DFT results

Calculations on the gas-phase dissociative ionization e⁻ + Co(OMe)2 → Co(OMe) + OCH3⁺ (rearranged) + 2 e⁻ with ωB97M-V//ωB97X-D3(BJ) (remark: not checked against measurements; a ground state's spin is unsure; spin-contaminated) yield a thermochemical threshold energy at 0 K of 10.96 eV.
With r²SCAN+rVV10, we obtain for Mo/W(110) (single adatom, 1.5% biaxial compression) a distance to the nearest W atom (at the easiest hop's saddle) of 2.39 Å, a height above the clean surface's outermost atom (at the easiest hop's saddle) of 1.90 Å, a Bader charge (at the easiest hop's saddle) of -0.01 e and a magnitude of its Hirshfeld spin moment (at the easiest hop's saddle) of 0.00 μB.
Calculations on a pair made of a Mg dopant on a Si site and a P dopant on a Si site in low quartz (SiO2) (charge 0, spin 1/2, about C1 symmetry, nucleus: Si with 4 O at 1.58 to 1.64 Å, 4.02 Å from the atom with the most spin) with r²SCAN on HSE06 geometries (remark: HSE06, which gave the structure, may spread the hole too far) yield a net spin on the atom (in its Voronoi cell) of 0.000 electrons.
Calculations on Ni_Mo at the (110) stacking fault in molybdenum silicide (MoSi2) (I4/mmm, No. 139) (with a shift of 1/4[1-11]) with RPBE on r²SCAN geometries (remark: not checked against measurements) yield a segregation energy (on the site nearest the fault plane, negative if bound) of 0.501 eV and a segregation energy (on the lowest site near the fault, negative if bound) of -0.159 eV.
With LAK + Boltzmann transport with a constant relaxation time, we obtain for potassium copper arsenide (KCu4As2) (R-3m, No. 166) (r2SCAN structure) (remark: the same calculation in r2SCAN missed its lab check on Hall coefficients for a constant mean free path; the mean Hall coefficient's sign depends on the scattering that is assumed; so anisotropic that a polycrystal's value can lie far from the mean; numerically unsure, as it hardly conducts in one direction) an ordinary weak-field Hall coefficient at 295 K (negative if electron-like) (field along a) of -1.80 ×10⁻¹⁰ m³/C, an ordinary weak-field Hall coefficient at 295 K (negative if electron-like) (field along c) of 4.16 ×10⁻¹⁰ m³/C and an ordinary weak-field Hall coefficient at 295 K (negative if electron-like) (averaged over directions) of 0.186 ×10⁻¹⁰ m³/C.
Calculations on the gas-phase dissociative electron attachment e⁻ + SiMeBr2 → SiBr2 + CH3⁻ with PBE0-D3(BJ)//ωB97X-D3(BJ) (remark: not checked against measurements) yield a thermochemical threshold energy at 0 K of 2.25 eV.
Calculations on one O atom captured by the Al monovacancy in Au-Al compound AuAl2 (Fm-3m, No. 225) (O next to 3 Al, one Au atom moved from its own site to a site of Al) with RPBE on rescaled r²SCAN geometries (remark: not checked against measurements) yield a binding energy of interstitial O to the vacancy (positive if they attract, without zero-point energy) of 0.89 eV and a binding energy of interstitial O to the vacancy (positive if they attract, with zero-point energy from r2SCAN) of 0.89 eV.
Calculations on Si–N bond cleavage by aqueous HF2⁻ in the silicon nitride cluster model Si(NH2)2F-NHSiH3 (3 further explicit waters, etchant at 1 mol/L, an alternative to the lowest path found, associative path) with r²SCAN-D4/SMD//B3LYP-D4 (remark: this method missed its lab check; ωB97M-V's Si-N barriers are far below those from measured etch rates) yield a Gibbs energy barrier at 25 °C (largest rise from the reactants or any minimum reached first) of 57.4 kJ/mol.
Calculations on N on O's site in amorphous Ga-Zn oxide (Ga:Zn = 2:1) (at an O site originally bonded to Ga at 1.89 Å, Ga at 1.93 Å, Ga at 1.96 Å) with HISS (remark: a learned potential made the glass; not checked against measurements, and a related check on crystals missed; one site in one model; includes a lasting rearrangement of the glass) yield a transition level below conduction band (+1/-1) of 1.99 eV and a transition level above valence band (+1/-1) of 1.71 eV.
Calculations on the aqueous cleavage of the Si-F bond of Si(OSiH3)3-F (a cluster model of fluorinated SiO2) by H3PO4 (3 further explicit waters, etchant at 1 mol/L, associative path) with ωB97M-V/C-PCM//B3LYP-D4 (remark: this method missed its lab check; the change with temperature is unreliable) yield a log10 of the Eyring rate per bond in s⁻¹ (80 °C, 1 mol/L of etchant) of -0.8 and a log10 of the Eyring rate per bond in s⁻¹ (160 °C, 1 mol/L of etchant) of -0.5.
With DFT (r2SCAN), we obtain for the MnP-type NiSi(010) / hcp Ti(0001) junction (listed from the bottom up, matched at 1:4 surface cells, strained by up to 2.7%, each crystal's close-packed rows turned from the last one's by 13°) (remark: this method missed its lab check; an idealized interface; a lower structure may exist) a work of adhesion (between the lower NiSi and the upper Ti) of 4.45 J/m².
Calculations on interstitial Mo in wurtzite BeO (P63mc, No. 186) with hybrid DFT (HSE06) (remark: a lower state may be missing; this method missed its lab check on levels) yield a zero phonon line (electron capture at charge +2) of 4.97 eV, a relaxation energy (electron capture at charge +2) of 1.21 eV, a mean phonon energy (electron capture at charge +2) of 104 meV, a lower bound on the Huang Rhys factor (electron capture at charge +2) of 11.6, a classical barrier to nonradiative capture (electron capture at charge +2) of 2.93 eV and an emission peak if radiative (electron capture at charge +2) of 3.76 eV.
With transition-state theory on RPBE//r²SCAN+rVV10, we obtain for the reaction NH3(g) → NH2* + H* (dissociative adsorption) at facing atoms of two dimer rows (bare Si and bare Si) on clean Si(001)-2×1 (2.36 nm² cell) (remark: r2SCAN+rVV10 missed its lab check on barriers; the path was followed in a higher electronic state) a log10 of the rate constant of crossing the barrier in s⁻¹ (from the adsorbed state, 1000 °C) of 8.5.
Calculations on the reaction CHC* + O* → C2* + OH* on Ni(111) with r²SCAN+rVV10//rev-vdW-DF2 (remark: not checked against measurements) yield a reaction energy (each species adsorbed separately) of 0.46 eV.
Calculations on the O atom (of those within 4 Å) whose 1s level changes most at interstitial H (charge -1) in In-Ga-Zn oxide (amorphous, 2:1:1 metal atomic ratio) with HSE06 ΔSCF on r²SCAN geometries (remark: not checked against measurements; a learned potential made the glass; some sites include a lasting rearrangement of the glass; most sites probably have a lower form) yield a scatter (1σ) of the core-level O 1s binding-energy shift (over 27 sites) of 0.41 eV.
With LAK on r²SCAN geometries, we obtain for an H atom (neighbours Ga at 1.71 Å (which has 4 O), Zn at 1.82 Å (4 O), Zn at 1.89 Å (4 O); nearest O at 2.52 and 2.56 Å) at an O vacancy holding one H (charge +1; as H on metal; the missing O was bonded to 1 In, 1 Ga and 2 Zn; nearest metals Zn at 1.7 Å, Zn at 1.8 Å, Ga at 2.1 Å, In at 3.0 Å and Zn at 3.2 Å) in melt-quenched amorphous InGaZnO4 (quench rate 3 K/ps) (remark: such values missed their lab check, which had only other elements; a learned potential made the glass; includes a lasting rearrangement of the glass) a quadrupole coupling C_Q of ²H of 0.057 MHz and a field-gradient asymmetry η of 0.65.